Simulation summary

According to HSE06 with spin–orbit coupling, valence-band holes in CdP2 (I4_122) has an absolute Seebeck coefficient S(T = 600 K) at doping level N = 1e+18 cm⁻³ of 579 μV K⁻¹, an absolute Seebeck coefficient S(T = 600 K) at doping level N = 1e+19 cm⁻³ of 382 μV K⁻¹, an absolute Seebeck coefficient S(T = 600 K) at doping level N = 1e+20 cm⁻³ of 194 μV K⁻¹ and an absolute Seebeck coefficient S(T = 600 K) at doping level N = 1e+21 cm⁻³ of 56 μV K⁻¹.

At the HSE06 with spin–orbit coupling level, conduction electrons in ordered Mg0.25Hg0.25Zn0.5Se (I-42m) shows an absolute Seebeck coefficient S(T = 600 K) at doping level N = 1e+18 cm⁻³ of -338 μV K⁻¹, an absolute Seebeck coefficient S(T = 600 K) at doping level N = 1e+19 cm⁻³ of -157 μV K⁻¹ and an absolute Seebeck coefficient S(T = 600 K) at doping level N = 1e+20 cm⁻³ of -48 μV K⁻¹.